According to rev-vdW-DF2//r2SCAN+rVV10, the etch step (*Si)SiF3 + F2(g) → *SiF + SiF4(g) (F2 breaking the last Si-Si back bond; once the site has reacted with 2 F2) on mono-F-terminated Si(111), one F per top-layer Si (1.15 nm^2 surface supercell) (remark: r2SCAN+rVV10 missed its lab check on barriers; a higher saddle may lie on the way; a lower path may exist; an adsorbed atom starts beneath the surface; other bonds change too; the etchant has already bound at the start; the saddle covers only part of the step; the saddle may be that of another motion) has a reverse barrier (from the adsorbed products) of 7.16 eV.